First-principles data

r2SCAN gives Hf3Nb2GaSn3 [No. 193] a formation enthalpy of -0.49 eV/atom.
r2SCAN predicts that HfCoInAl4 [No. 123] has a net magnetization of 0.00 Bohr magnetons per atom.
r2SCAN predicts that LaAuSn [No. 187] (nonmagnetic calculation) has a bulk modulus B of 74 GPa.
r²SCAN+U predicts that CsCoCrF6 [No. 12] has an atomic volume of 15.5 Å³/atom.
r2SCAN gives Cs2TlSbI6 [No. 12] an atomic volume of 49.5 Å³/atom.
PBE gives chalcopyrite-type zinc silicon phosphide a density of 3.34 g/cm³, an energy above the convex hull of competing phases of -131 meV/atom and a cohesive energy of the solid of 3.49 eV/atom. Experiment gives ZnSiP2 (I-42d) a density of 3.39 g/cm³ (X-ray).
r2SCAN predicts that SrP [No. 189] has a formation enthalpy of -1.25 eV/atom.
r2SCAN predicts that cubic antiperovskite Ni3InC (nonmagnetic calculation) has a G of 74 GPa and an E-modulus of 197 GPa.